Relaxed structures from a DFT study of a free-standing (001) film of 10 cation layers cut from rutile (P42/mnm) GeO2; 2×2 cell, with 8 H2O taken up on each face per 78 Å² cell

They can include metastable forms, forms that only their symmetry keeps from distorting, and reference structures, such as a clean host or a free molecule. Many lattices were held, and may come from another functional. Learned potentials proposed many of the starting structures, and made any amorphous part.

A film (40 Ge, 32 H and 96 O atoms), relaxed in r2SCAN+rVV10:
168
Lattice="8.8083 0 0 0 8.8083 0 0 0 31.3" pbc="T T F"
H 3.649 0.444 7.022
H 0.753 3.963 7.022
H 3.649 4.849 7.022
H 0.753 8.368 7.022
O 7.886 0.893 7.818
O 3.495 0.96 7.821
H 8.286 1.775 7.75
H 4.923 2.633 7.75
O 0.907 3.448 7.821
O 5.324 3.515 7.818
O 7.886 5.297 7.818
O 3.495 5.364 7.821
H 8.286 6.179 7.75
H 4.924 7.037 7.75
O 0.907 7.852 7.821
O 5.324 7.919 7.818
H 2.08 1.133 8.514
H 6.557 1.096 8.526
H 2.322 3.274 8.514
H 6.653 3.312 8.527
H 2.08 5.538 8.514
H 6.557 5.5 8.526
H 2.322 7.678 8.514
H 6.653 7.716 8.527
Ge 4.409 0.013 9.148
Ge 4.409 4.417 9.148
Ge 8.801 4.394 9.148
Ge 8.801 8.799 9.148
O 1.378 1.269 9.224
O 5.802 1.263 9.206
O 3.025 3.138 9.224
O 7.408 3.145 9.206
O 1.378 5.673 9.224
O 5.802 5.667 9.206
O 3.025 7.542 9.224
O 7.408 7.549 9.206
O 3.605 0.921 10.609
O 8.003 0.916 10.622
Ge 2.201 2.203 10.633
Ge 6.605 2.203 10.633
O 0.797 3.486 10.609
O 5.208 3.491 10.622
O 3.605 5.325 10.609
O 8.003 5.32 10.622
Ge 2.201 6.608 10.633
Ge 6.605 6.608 10.633
O 0.797 7.89 10.609
O 5.208 7.896 10.622
Ge 4.406 0 12.048
Ge 8.806 0.002 12.048
Ge 4.406 4.405 12.048
Ge 8.806 4.406 12.048
O 1.377 1.316 12.059
O 5.777 1.319 12.062
O 3.026 3.091 12.059
O 7.434 3.088 12.061
O 1.377 5.72 12.059
O 5.777 5.723 12.062
O 3.026 7.496 12.059
O 7.434 7.493 12.061
O 3.565 0.873 13.49
O 7.969 0.873 13.493
Ge 2.202 2.204 13.499
Ge 6.606 2.204 13.499
O 0.839 3.534 13.49
O 5.243 3.534 13.493
O 3.565 5.278 13.49
O 7.969 5.278 13.493
Ge 2.202 6.608 13.499
Ge 6.606 6.608 13.499
O 0.839 7.938 13.49
O 5.243 7.938 13.493
Ge 0 0.001 14.928
Ge 4.404 0.002 14.928
O 1.357 1.337 14.932
O 5.761 1.337 14.934
O 3.047 3.071 14.933
O 7.451 3.07 14.933
Ge 0 4.406 14.928
Ge 4.404 4.406 14.928
O 1.357 5.741 14.932
O 5.761 5.741 14.934
O 3.047 7.475 14.933
O 7.451 7.474 14.933
O 3.559 0.869 16.367
O 7.963 0.868 16.367
Ge 2.202 2.204 16.372
Ge 6.606 2.204 16.372
O 0.845 3.539 16.366
O 5.248 3.539 16.367
O 3.559 5.273 16.367
O 7.963 5.272 16.367
Ge 2.202 6.608 16.372
Ge 6.606 6.608 16.372
O 0.845 7.944 16.366
O 5.248 7.943 16.367
Ge 0 0.002 17.801
Ge 4.404 0.002 17.801
O 1.363 1.332 17.806
O 5.767 1.332 17.809
O 3.041 3.076 17.809
O 7.445 3.076 17.807
Ge 0 4.406 17.801
Ge 4.404 4.406 17.801
O 1.363 5.736 17.806
O 5.767 5.736 17.809
O 3.041 7.48 17.809
O 7.445 7.48 17.807
O 3.579 0.89 19.24
O 7.98 0.887 19.238
O 0.828 3.522 19.238
O 5.228 3.518 19.241
O 3.579 5.294 19.24
O 7.98 5.291 19.238
O 0.828 7.926 19.238
O 5.228 7.923 19.241
Ge 2.2 2.203 19.251
Ge 6.608 2.205 19.251
Ge 2.2 6.607 19.251
Ge 6.608 6.609 19.251
Ge 0 0.002 20.666
Ge 4.404 0.002 20.666
O 1.397 1.29 20.678
O 5.808 1.285 20.69
O 3 3.124 20.69
O 7.41 3.119 20.678
Ge 0 4.407 20.666
Ge 4.404 4.407 20.666
O 1.397 5.694 20.678
O 5.808 5.689 20.69
O 3 7.528 20.69
O 7.41 7.523 20.678
O 3.58 0.937 22.076
O 8.005 0.944 22.093
O 0.803 3.465 22.093
O 5.227 3.472 22.076
O 3.58 5.341 22.076
O 8.005 5.348 22.093
O 0.803 7.869 22.093
O 5.227 7.877 22.076
Ge 2.196 2.216 22.151
Ge 6.612 2.194 22.151
Ge 2.196 6.62 22.151
Ge 6.612 6.598 22.151
H 4.283 1.073 22.786
H 8.76 1.11 22.773
H 0.048 3.299 22.773
H 4.525 3.336 22.786
H 4.283 5.477 22.786
H 8.76 5.515 22.773
H 0.048 7.703 22.773
H 4.525 7.741 22.786
H 1.681 0.431 23.55
O 5.699 1.247 23.479
O 1.281 1.313 23.481
O 7.527 3.096 23.482
O 3.109 3.163 23.478
H 7.126 3.978 23.55
H 1.681 4.835 23.55
O 1.281 5.717 23.481
O 5.699 5.65 23.479
O 7.527 7.501 23.482
O 3.109 7.567 23.478
H 7.126 8.382 23.55
H 5.852 1.763 24.278
H 2.955 2.647 24.278
H 5.852 6.166 24.278
H 2.955 7.052 24.278
